Simulation summary

1. further Si atom added to Rh(111) with an existing Si coverage of 10.2 atoms nm⁻², in-plane cell area 1.57 nm²: RPBE//rev-vdW-DF2 (remark: the same calculation in rev-vdW-DF2 missed its lab check on clean surfaces; the surface itself rearranges; an adsorbed state may be short-lived; the clean surface's cell may differ in width) ΔΔE_ads vs. clean surface (positive = weaker binding) 0.58 eV
2. NH₂NH on Mo(110) precovered with 1.7 ethylbenzene molecules per nm², 1.75 nm² cell, PhEt: ethylbenzene: r2SCAN+rVV10//rev-vdW-DF2 (remark: the same calculation in rev-vdW-DF2 missed its lab check on clean surfaces; the search may have missed a lower arrangement of the layer; the clean surface's cell may differ in width) ΔΔE_ads vs. clean surface (positive = weaker binding) 0.25 eV
3. Ni(CO)₄ adsorbed on the mixed aluminum/nickel-terminated (110) face of NiAl already covered with 4.3 C₂H₅ species per square nanometer, in-plane cell area 0.94 nm²: rev-vdW-DF2 (remark: this method missed its lab check on clean surfaces; it binds differently on the clean surface) ΔΔE_ads vs. clean surface (positive = weaker binding) 0.27 eV
4. N₂H₄ on acac-precovered Ru(0001) (2.5 acac/nm²), 1.59 nm² cell, acac: acetylacetonate: RPBE//rev-vdW-DF2 (remark: the same calculation in rev-vdW-DF2 missed its lab check on clean surfaces; the clean surface's cell may differ in width) ΔΔE_ads vs. clean surface (positive = weaker binding) -0.16 eV
5. atomic Cu adsorbed on Al-terminated θ-CuAl2(001) precovered with 2.7 Al per nm², in-plane cell area 1.46 nm²: r2SCAN+rVV10//rev-vdW-DF2 (remark: the same calculation in rev-vdW-DF2 missed its lab check on clean surfaces; the surface itself rearranges) ΔΔE_ads vs. clean surface (positive = weaker binding) -0.63 eV
6. SiHCl₂/MoSi₂(112) adsorption system (tetragonal phase, Si-terminated, 16.9 Si/nm² preadsorbed), in-plane cell area 1.24 nm²: rev-vdW-DF2 (remark: this method missed its lab check on clean surfaces; the surface itself rearranges; the layer rearranges into a lower form than its reference; an adsorbed state may be short-lived; the layer has a lower arrangement that the search missed) ΔΔE_ads vs. clean surface (positive = weaker binding) 0.01 eV
7. Al(CH3)3 adsorbed on Al-terminated RuAl(100) precovered with 14.9 Al per nm², 1.07 nm² cell: rev-vdW-DF2 (remark: this method missed its lab check on clean surfaces; an adsorbed state may be short-lived; the layer is metastable; it binds differently on the clean surface) ΔΔE_ads vs. clean surface (positive = weaker binding) 0.90 eV
8. Co(CO) adsorbed on the mixed cobalt/silicon-terminated (100) face of CoSi already covered with 8.5 SiCl species per square nanometer, in-plane cell area 1.17 nm²: r2SCAN+rVV10//rev-vdW-DF2 (remark: the same calculation in rev-vdW-DF2 missed its lab check on clean surfaces; the layer rearranges into a higher form than its reference, and a lower one may exist; the energy of spin polarization is rev-vdW-DF2's; the search may have missed a lower arrangement of the layer; the slab's lower magnetic state isn't used) ΔΔE_ads vs. clean surface (positive = weaker binding) -0.87 eV
9. O₂ adsorbate on Ir(111) with an existing adlayer of 1.9 C5H4Me per nm², in-plane cell area 1.61 nm²: RPBE//rev-vdW-DF2 (remark: the same calculation in rev-vdW-DF2 missed its lab check on clean surfaces; the clean surface's cell may differ in width) ΔΔE_ads vs. clean surface (positive = weaker binding) -0.08 eV
10. TiCl₄ on the Si-terminated TiSi₂(111) slab (Strukturbericht C54, initial Cl adatom density 10.3 per nm²), in-plane cell area 1.36 nm²: rev-vdW-DF2 (remark: this method missed its lab check on clean surfaces; the surface itself rearranges; the layer rearranges into a lower form than its reference; it may split as it lands; may include a further rebuilding of the surface; it binds differently on the clean surface) ΔΔE_ads vs. clean surface (positive = weaker binding) 0.33 eV
11. SiH4 adsorbed on Ni/Si-terminated NiSi(111) precovered with 0.6 iPr-dad per nm², 1.54 nm² cell, iPr-dad: 1,4-diisopropyl-1,4-diazabutadiene: rev-vdW-DF2 (remark: this method missed its lab check on clean surfaces; the clean surface's cell may differ in width) ΔΔE_ads vs. clean surface (positive = weaker binding) -0.01 eV